Simulation summary

| Formula | Space group | Case | Functional | Remark | Result | measured |
|---|---|---|---|---|---|---|
| VS2 | P-3m1 | - | LDA (VWN) | - | density of states N(E) averaged over approximately E_F ± 0.2 eV 0.684 states/eV per atom; ⟨v_F⟩ 3.436 10⁵ m/s | - |
| Li1 Na1 O6 Ta2 | R3, No. 146 | W dopant on a Ta site (W_Ta) (site 2 of 2), 1-in-8 replacement | DFT (r2SCAN) | doubtful | net spin magnetic moment per cell 0.333 μ_B; maximum site-projected spin moment 0.213 μ_B | - |
| CsCl-type LiPd | Pm-3m, No. 221 | (1 1 0) slab, 6.2 Å thick film | DFT (PBEsol) | - | average nearest-neighbour interatomic distance 2.497 Å; z_max − z_min of the slab's atomic positions 4.568 Å; minimum atomic pair distance r_min 2.433 Å | - |
| Co1 F4 Mn1 | Cmmm, No. 65 | (1 0 0) slab, 6.7 Å thick film | DFT (r2SCAN) | not the ground state | electron affinity (EA) 5.09 eV | - |
| wurtzite CdSe | P63mc | (10-10) surface, 3.8 Å film | WC | - | computed energy band gap 1.87 eV | bulk CdSe (P63mc): band gap = 1.7 eV (300 K) |
| SiO2 | C2221 | (110) surface, 8.8 Å film | DFT (PBEsol) | - | valence band maximum below the vacuum level 7.04 eV | SiO2 (amorphous): ionisation energy = 9.4 eV |
| Cu5 Ni2 | C2/m, No. 12 | - | DFT (PBE) | - | mean atomic volume 11.7 Å3/atom | - |
| Bi1 Sb3 Se2 Te4 | Cm, No. 8 | - | r2SCAN+D3(BJ) | - | mean atomic volume 31.4 Å3/atom | - |
| chalcopyrite copper gallium telluride | I-42d, No. 122 | (1 1 0) slab, 4.2 Å thick film | HSE03 | - | electron affinity (EA) 3.55 eV | - |
| L10 CoPt | P4/mmm | (110) surface, 3.8 Å film | DFT (PBEsol) | - | density of states N(E) averaged over approximately E_F ± 0.2 eV 1.554 states/eV per atom; spin polarization P close to the Fermi level -72.15 %; maximum site-projected spin moment 2.017 μ_B | - |
| Al3 Ga3 In2 N8 | Pm, No. 6 | - | DFT (PBEsol) | - | unit cell dimension a 7.697 Å; unit-cell edge length b 3.230 Å; lattice parameter c 7.721 Å | - |
| Hf4 N5 Ti1 | I4/mmm, No. 139 | - | DFT (PBEsol) | - | minimum optical phonon frequency ω_min at the Γ point (imaginary modes negative) 87.11 cm⁻¹ | - |